| Compound | Symmetry | Case | Theory | Mean distance to the nearest neighbour [Å] | Distance between the film's outermost nuclei [Å] | Shortest distance between two atoms [Å] |
|---|---|---|---|---|---|---|
| LiMgPdSn | #216 | (110) face, film thickness 6.8 Å | r2SCAN | 2.711 | 5.762 | 2.645 |
| Mg2La3In | #123 | (110) face, film thickness 5.5 Å | r2SCAN | 3.205 | 3.510 | 3.116 |
| Hf4MoGe3 | #140 | (101) face, film thickness 7.0 Å | r2SCAN | 2.690 | 5.996 | 2.564 |
| HfTiS4 | #4 | (100) face, film thickness 17.4 Å | HSE06 | 2.402 | 16.82 | 2.219 |
| nickel disulfide (NiS2) | #58 | (100) face, film thickness 13.6 Å | r2SCAN | 2.128 | 12.95 | 2.034 |
| Ni3AgSn3 | Cm | (010) surface, 8.2 Å film | r2SCAN | 2.525 | 6.333 | 2.407 |
| Ti3GeC | #63 | (110) face, film thickness 6.0 Å | r2SCAN | 2.141 | 5.011 | 1.938 |
| LiMgBN2 | #119 | (100) face, film thickness 11.3 Å | HSE06 | 1.613 | 9.535 | 1.316 |